At the r2SCAN meta-GGA level, AlCrSbO6 (space group P42nm) shows an atomic volume of 9.9 Å³/atom. According to diffusion Monte Carlo on cohesion (with LDA's fixed nodes), orthorhombic Sr(OH)F (space group Pmn21) has a DMC atomization energy per atom of 4.69 eV atom⁻¹. According to r2SCAN meta-GGA, CaMn3Ti4O12 (space group Im-3) has a bulk modulus K of 210 GPa. According to r2SCAN meta-GGA, Sc4Ir3 (space group R-3m) has a calculated electronic band gap of 0.00 eV. According to r²SCAN+U, triclinic Li11Mn12(BO3)12 (space group P1) has an atomic volume of 10.2 Å³/atom. At the r²SCAN+rVV10 level, rhombohedral Li2Zn(CO3)2 (space group R-3) shows an atomic volume of 8.9 Å³/atom. According to r²SCAN+rVV10, the (100) surface of monoclinic Ag3SbSe2S2 (space group C2) has an E_vac − E_VBM of 5.77 eV. According to revTPSS, damiaoite (PtIn2) has a net magnetization of 0.00 μB per atom.